- isolated neutral H–Mg atom pair, lowest-energy state found, separate α and β spatial orbitals: scalar-relativistic r2SCAN twice the total spin projection (2S_z) at 0.05 Å 1, twice the total spin projection (2S_z) at 0.07 Å 1, twice the total spin projection (2S_z) at 0.1 Å 1, twice the total spin projection (2S_z) at 0.125 Å 1, twice the total spin projection (2S_z) at 0.15 Å 1, twice the total spin projection (2S_z) at 0.2 Å 1
- an isolated pair of neutral V and Se atoms, lowest electronic state found, spin-unrestricted: scalar-relativistic MP2 (remark: less sure, as one determinant describes the pair poorly; unlike r2SCAN's) twice the total spin projection (2S_z) at 1.2 Å 3
- an isolated pair of neutral Cl and Os atoms, lowest electronic state found, spin-unrestricted: scalar-relativistic ωB97M-V (remark: unlike r2SCAN's) twice the total spin projection (2S_z) at 0.9 Å 1
- isolated neutral Mg–Kr atom pair, lowest-energy state found, separate α and β spatial orbitals: scalar-relativistic r2SCAN twice the total spin projection (2S_z) at 1.8 Å 0.00, twice the total spin projection (2S_z) at 2 Å 0.00, twice the total spin projection (2S_z) at 2.2 Å 0.00, twice the total spin projection (2S_z) at 2.4 Å 0.00, twice the total spin projection (2S_z) at 2.6 Å 0.00, twice the total spin projection (2S_z) at 2.8 Å 0.00
- isolated neutral Ga–In atom pair, lowest-energy state found, separate α and β spatial orbitals: scalar-relativistic r2SCAN twice the total spin projection (2S_z) at 2.4 Å 2
- isolated neutral Mo–Hf atom pair, lowest-energy state found, separate α and β spatial orbitals: scalar-relativistic MP2 (remark: unlike r2SCAN's) twice the total spin projection (2S_z) at 1.6 Å 0.00, twice the total spin projection (2S_z) at 2 Å 0.00
- isolated neutral K–Cr atom pair, lowest-energy state found, separate α and β spatial orbitals: scalar-relativistic r2SCAN twice the total spin projection (2S_z) at 0.5 Å 1, twice the total spin projection (2S_z) at 0.6 Å 1, twice the total spin projection (2S_z) at 0.7 Å 1, twice the total spin projection (2S_z) at 0.8 Å 1, twice the total spin projection (2S_z) at 0.9 Å 1, twice the total spin projection (2S_z) at 1 Å 3
- isolated neutral Nb–Cd atom pair, lowest-energy state found, separate α and β spatial orbitals: scalar-relativistic r2SCAN twice the total spin projection (2S_z) at 2.2 Å 5, twice the total spin projection (2S_z) at 2.4 Å 5, twice the total spin projection (2S_z) at 2.6 Å 5, twice the total spin projection (2S_z) at 2.8 Å 5